Calculated properties

When a surface Si atom (bonded to 2 Si and 4 Ti, and to Si of the adsorbate; 0.1 Å above the adsorbate-free surface's top heavy atom) beside reacted SiMe2Cl2 (split into C2H6ClSi (on Si and Ti) and Cl (on Ti)) on bare (001) surface of C54-TiSi2 (coverage 0.64 per nm²) is calculated with PBEsol ΔSCF on r2SCAN+rVV10 geometries (remark: its lab check passed, but had no case like this; the thin slab distorts; the surface is metastable, as it has a lower form; other products may be lower), the Si 2p3/2 core-level binding energy (CLBE, Fermi-level reference, aligned to one measured peak) is 99.38 eV and the silicon 2p3/2 core-electron binding energy shift (ΔCEBE) from the same level in the substrate is 0.22 eV.

When a surface Si atom (bonded to 3 N, and to O of the adsorbate; 0.3 Å above the adsorbate-free surface's top heavy atom; one of 2 alike) beside reacted acetylacetone (enol) (split into C5H7O2 (on Si) and H (on N)) on bare β-Si3N4(10-10) (coverage 0.76 per nm²) is calculated with HSE06 ΔSCF on r2SCAN+rVV10 geometries (remark: its lab check passed, but had no case like this; other products may be lower), the Si 2p3/2 binding energy (referenced to the vacuum level of the adsorbate-free surface, calibrated to one measured line) is 108.21 eV and the silicon 2p3/2 core-electron binding energy shift (ΔCEBE) from the same level in the substrate is 0.78 eV.